Simulation summary

tetragonal Li2PbCd13Se16 (I-42m); r2SCAN+rVV10; cell volume per atom: 28.0 Å^3/atom
BaY4AcO8 (Pmn21); DFT (r2SCAN); net spin moment: 0.00 μB per atom